Calculations on the reaction CH4* → CH3* + H* on Ni-terminated δ-Ni2Si(100) (axes b < a < c) precovered with 7.6 CH3 per nm² (slab area 1.05 × 10⁻¹⁴ cm² per cell) with r²SCAN+rVV10//rev-vdW-DF2 (remark: not checked against measurements; the layer rearranges into a higher form than its reference, and a lower one may exist; the search may have missed a lower arrangement of the layer) yield an energy of reaction with all species adsorbed separately of 1.49 eV.